Computed values

- non-crystalline In–Ga–Zn oxide with [In]:[Ga]:[Zn] = 1:3:6, O atom (bonded to 1 Ga and 2 Zn at 1.83 to 1.94 Å), defect-free, quenched sample 1: LAK on r2SCAN geometries (remark: such values missed their lab check; a learned potential made the glass; the sign means little, as η is near 1) ¹⁷O C_Q -4.31 MHz
- bare Si(100), with buckled dimers (p(2×2)), Br atom (bonded to Si of the surface; one of 2 alike) of reacted Br2 (split into 2 × Br (on Si)), coverage 0.85 per nm²: HSE06 ΔSCF on r2SCAN+rVV10 geometries (remark: its lab check passed, but had no case like this; other products may be lower) Br 3d5/2 XPS peak position on a binding-energy scale zeroed at the adsorbate-free surface's vacuum level and calibrated with one measured line 74.09 eV
- CH3 on the Co/Si-terminated (100) surface of CoSi: rev-vdW-DF2 (remark: this method missed its lab check on binding energies) harmonic ΔG_ads at 200 °C, 10 Pa -1.03 eV, harmonic ΔG_ads at 300 °C, 10 Pa -0.78 eV, harmonic ΔG_ads at 400 °C, 10 Pa -0.53 eV
- bare (-111) surface of monoclinic HfO2, surface Hf atom (bonded to 6 O, and to Cl of the adsorbate; 1.4 Å below the adsorbate-free surface's top heavy atom) beside intact adsorbed SiMe3Cl, coverage 0.76 per nm²: r2SCAN ΔSCF on r2SCAN+rVV10 geometries (remark: its lab check passed, but had no case like this; at best metastable, as a reacted form is lower; less sure for a transition metal in a compound) ΔBE(Hf 4f7/2) vs. the substrate peak 0.17 eV, initial-state term of ΔE_B(Hf 4f7/2) relative to the substrate line 0.14 eV, core-hole screening contribution to the Hf 4f7/2 BE shift relative to the substrate signal 0.03 eV
- C (Fd-3m), O on C's site next to Sn on C's site, charge -2, atom: C with 3 C at 1.46 to 1.53 Å and 1 Sn at 2.27 Å, 2.0 Å from the defect: PBEsol ΔSCF on r2SCAN geometries (remark: such values missed their lab check) ΔBE(C 1s) vs. defect-free bulk -4.53 eV
- H loss from CH3CHCHC* to give CH2CHCHC* and H* on Si-terminated C49-TiSi2(021) (a axis shortest, b axis longest): rev-vdW-DF2 (remark: not checked against measurements) reaction energy with each species adsorbed separately 0.04 eV
- cubic diindium trioxide, Y on the In site, charge +1, spin 1/2, on the In site with 6 O at a mean 2.19 Å, about C2 symmetry, nucleus: In with 6 O at 2.12 to 2.23 Å, 4.96 Å from the atom with the most spin, mean of 2 alike: r2SCAN on HSE06 geometries (remark: the isotropic part lacks core polarization) A_iso(¹¹⁵In) -19.0 MHz, anisotropic ¹¹⁵In hyperfine interaction constant b (A∥ = a + 2b) 0.59 MHz
- the reaction H2O* + I* → HI* + OH* on Si-terminated hexagonal MoSi2(10-11): harmonic transition-state theory on r2SCAN+rVV10//rev-vdW-DF2 (remark: the same calculation in rev-vdW-DF2 missed its lab check on barriers; the surface itself rearranges) base-10 logarithm of the per-site forward rate constant in s⁻¹ at 200 °C and unit coverages 4.8, base-10 logarithm of the per-site forward rate constant in s⁻¹ at 300 °C and unit coverages 6.1, base-10 logarithm of the per-site forward rate constant in s⁻¹ at 400 °C and unit coverages 7.0
- β-trisilicon tetranitride (P6_3/m, no. 176), complex formed by C on the N site and C on the N site, charge -1, spin 1/2, on the N site with 3 Si at a mean 1.73 Å and the N site with 3 Si at a mean 1.73 Å, about C3h symmetry, nucleus: N with 3 Si at 1.73 to 1.76 Å, 2.94 Å from the atom with the most spin, mean of 6 alike: r2SCAN on HSE06 geometries (remark: this charge is never the stable one) ¹⁴N quadrupole coupling constant e²qQ/h -2.22 MHz, Voronoi spin population of the atom 0.007 electrons
- Pt2Mo3N (P4_132, no. 213), r2SCAN structure: r²SCAN average Fermi velocity 2.25 ×10⁵ m/s
- pristine RuAl (110) facet, W atom (in Cl4W; bonded to 4 Cl, and to 2 Ru and 2 Al of the surface) of reacted WCl6 (split into Cl4W (on Al and Ru) and 2 × Cl (on Al and Ru)), coverage 1.00 per nm²: PBEsol ΔSCF on r2SCAN+rVV10 geometries (remark: not checked against measurements; other products may be lower; less sure for a transition metal in a compound) W 4f7/2 chemical shift from tungsten bonded to 6 Cl in the free WCl6 molecule, vacuum-referenced by adding the adsorbate-free surface's work function -5.29 eV
- gaseous SiOF, name: fluorooxosilicon: ωB97M-V without VV10//ωB97X-D3(BJ) (remark: not checked against measurements) mean static electronic polarisability 4.65 Å^3
- interstitial F in amorphous In-Ga-Zn-O with an In:Ga:Zn atomic ratio of 5:1:6, charge -1, as a fluoride ion, with F bonded to Zn at 1.95 Å, Zn at 2.10 Å, Zn at 2.32 Å: r²SCAN (remark: a learned potential made the glass) harmonic frequency of the defect's highest localized mode with the host clamped 373 1/cm, net atomic charge of that F from Bader analysis -0.79 e
- non-crystalline In–Ga–Zn oxide with [In]:[Ga]:[Zn] = 1:2:1, O vacancy (charge +1; the missing O was bonded to 1 In, 2 Ga and 1 Zn; nearest metals Ga at 1.9 Å, Zn at 2.0 Å, In at 2.3 Å, Ga at 2.5 Å and Ga at 3.1 Å): HSE06 on r2SCAN geometries (remark: not checked against measurements; a learned potential made the glass; this form is never the stable one in HSE06) standard deviation σ of the entire In, Ga and H hyperfine pattern in ESR 58.5 mT, standard deviation of the complete electron paramagnetic resonance line shape from hyperfine coupling to all indium, gallium and hydrogen nuclei but the single largest contributor 33.6 mT, spin participation ratio (as a fraction of a cell of about 170 atoms) 0.059
- α-cristobalite SiO2(101) with 4.9 Q³ silanols/nm², N atom (in C8H26N4Zr; bonded to H, 2 C and Zr) of reacted Zr(NMe2)4 (turned into C8H26N4Zr (with H2 from the slab, on O)), coverage 0.61 per nm²: r2SCAN ΔSCF on r2SCAN+rVV10 geometries (remark: not checked against measurements; other products may be lower) ΔE_b(N 1s) vs. gas-phase Zr[N(CH3)2]4 (N bonded to 2 C and Zr) 2.86 eV, nitrogen 1s binding-energy shift due to initial-state effects, relative to N bonded to 2 C and Zr in an isolated TDMAZr molecule 2.79 eV, final-state (screening) part of the N 1s shift (relative to N bonded to 2 C and Zr in gaseous Zr(NMe2)4) 0.07 eV
- amorphous InGaZnO4 of low density (4.75 g/cm³), O atom (bonded to 2 Ga and 1 Zn; to 1 In, 2 Ga and 1 Zn without the defect; 2.93 Å from the defect) at an O vacancy (charge 0; the missing O was bonded to 2 In and 1 Zn; nearest metals In at 2.1 Å, In at 2.2 Å, Zn at 2.5 Å, Zn at 2.8 Å and Zn at 3.6 Å): r²SCAN (remark: not checked against measurements; a learned potential made the glass; with the core hole its sign may differ) O 1s binding energy shift without final-state effects, relative to the O average in the defect-free film 0.03 eV, initial-state O 1s core-level shift (CLS) from the same atom's binding energy in the pristine structure -0.62 eV
- η-phase (Ni2Nb3Si), r2SCAN structure: r²SCAN ρ₀λ product (constant mean free path approximation) 27.1 ×10⁻¹⁶ Ω m²
- interstitial H in amorphous In-Ga-Zn-O with an In:Ga:Zn atomic ratio of 1:4:1, 174-atom sample no. 2: HSE06 (relaxed in HSE06) + transition-state theory with r2SCAN prefactors (remark: a learned potential made the glass; the activation energy is too high, to judge by measurements) log10 of the defect diffusion coefficient in cm²/s for charge state +1 at 100 °C -19.8, log10 of the defect diffusion coefficient in cm²/s for charge state +1 at 200 °C -16.0, log10 of the defect diffusion coefficient in cm²/s for charge state +1 at 300 °C -13.5, log10 of the defect diffusion coefficient in cm²/s for charge state +1 at 400 °C -11.8
- hydroxylated TiO2(001) (anatase), 4.7 terminal OH nm⁻², etch step *Ti + *OH + HF(g) + HF(g) → *Ti-F + HF(g) + H2O(g) (HF turning OH into H2O, with a second HF as the proton's relay), 1.28 nm² cell: ωB97M-V//r2SCAN+rVV10 (remark: not checked against measurements) E_coads of both molecules before reaction (negative if bound) -1.08 eV, reaction energy from the separated reactants to the separated products, at the best site found -0.46 eV
- ligand exchange [Ni(H2O)6]²⁺ + C6H5O3⁻ ⇄ [Ni(C6H5O3)(H2O)4]⁺ + 2 H2O in aqueous medium, ligand, in any protonation state: maltolate: r2SCAN-D4/SMD//B3LYP-D4 with 12 explicit outer waters (remark: the same calculation in ωB97M-V/SMD missed its lab check; the method's mean absolute error on like measurements is 1.9 log units) log₁₀ K_bind (25 °C) 9.9
- gas-phase ion-pair formation e⁻ + Ti(NH2)(NMe2)2 → Ti(NH2)(NMe2)⁺ + NMe2⁻ + e⁻: B2GP-PLYP-D3(BJ)//ωB97X-D3(BJ) (remark: not checked against measurements) thermochemical onset at 0 K 9.15 eV
- rutile tin(IV) oxide (P4_2/mnm, no. 136), Si on the Sn site, neutral, 1e20 defects/cm³, averaged over directions: r2SCAN + T-matrix and Boltzmann transport (remark: this method missed its lab check) phonon thermal conductivity at 200 K 58.7 W/m-K, phonon thermal conductivity at 400 K 28.4 W/m-K, phonon thermal conductivity at 600 K 18.7 W/m-K
- CH3NCH2O* + O* → CH3NCHO* + OH* on Cu(111): RPBE//rev-vdW-DF2 transition-state energy relative to the separately adsorbed reactants 0.71 eV
- P-4m2 phase of Si3Ge in which boron substitutes for 12.5% of the germanium atoms (1.5×10²¹ dopants per cm³), ordered alloy, periodic array of neutral dopants, at the undoped r2SCAN lattice, no spin-orbit coupling: TASK on r2SCAN geometries (remark: not checked against measurements) energy of the conduction valley at 0.33 of the way from Γ to Z relative to the band edge (undoped host) 0.254 eV, change on doping in the energy of the conduction valley at 0.33 of the way from Γ to Z relative to the band edge -0.037 eV